Calculated properties

| crystal | space group | method | result |
|---|---|---|---|
| L21 ScPd$_2$In | - | r2SCAN | first moment of the normalized scandium partial phonon density of states 195 cm^-1; first moment of the normalized palladium partial phonon density of states 94 cm^-1; first moment of the normalized indium partial phonon density of states 125 cm^-1 |
| Sr$_2$(CN$_2$)F$_2$ | No. 164 | r2SCAN | first moment of the normalized strontium partial phonon density of states 141 cm^-1; first moment of the normalized carbon partial phonon density of states 846 cm^-1; first moment of the normalized nitrogen partial phonon density of states 545 cm^-1; first moment of the normalized fluorine partial phonon density of states 251 cm^-1 |